With r2SCAN, we obtain for CrLa2O6 [C2/c] a quadrupole coupling size (Cr) of 5.22 MHz and a highest NQR line (Cr) of 2.75 MHz.